DFT results

monoclinic HfPtS₄ (P2/m) by PBEsol → hole effective mass (harmonic mean over directions) 0.552 m₀
hexagonal TaNbN₂ (P6̄), under biaxial strain of +3% in the (0001) plane, other dimensions fixed by PBEsol → average nearest-neighbor distance 2.112 angstrom, min. N–1NN distance 2.069 angstrom, maximum distance from N to its first-shell neighbors 2.205 angstrom
Ba3Ni4Pb4 (I-43m) by PBE → enthalpy of formation -0.18 eV/atom
monoclinic HfSSe (C2/m), under +2.25% shear between [010] and [001] by PET-OMAD-S+D3(BJ) (machine-learned potential) → strain energy 1.705 meV per atom, shearing stress (τ) 1.138 GPa
hexagonal SbB₃N₄ (P6̄m2), same cell size and shape as AlB₃N₄ by GFN1-xTB (tight binding) (remark: doubtful: it relaxed to a cell whose proportions differ from the given one's by over 8%) → density of states within about 0.2 eV of the Fermi energy 0.132 states/eV per atom
hexagonal BaHgBi (P6₃/mmc), P = 1 GPa by PBEsol → density of states within about 0.2 eV of the Fermi energy 0.486 states/eV per atom
rhombohedral aluminium oxide (Al₂O₃) (R3m), uniaxial strain ∥ [0001]: +2.4%, transverse dimensions constant by HSE06@PBE → calculated E_g (direct) 5.847 eV [experiment: unstrained Al2O3 (hR10, R-3c): band gap = 8.7 eV (ceramic, >99% purity)]
tetragonal PbPdHfO₄ (I4mm) by rVV10 → lattice parameter a 3.722 angstrom, c-axis length 14.48 angstrom, D_calc 9.206 g/cc, average nearest-neighbor distance 2.050 angstrom